Computed values

r²SCAN predicts that Ni at the Σ19 (331)[1-10] symmetric tilt grain boundary in fcc Cu (substituting for Cu, 0.9 solute atoms per nm²) (remark: the solute's site lies off the boundary plane) has a shortest nickel-copper distance of 2.43 Å, a net atomic charge of the Ni solute from Bader analysis of -0.09 e and a solute-induced expansion normal to the boundary (relative to the clean boundary) of -0.01 Å.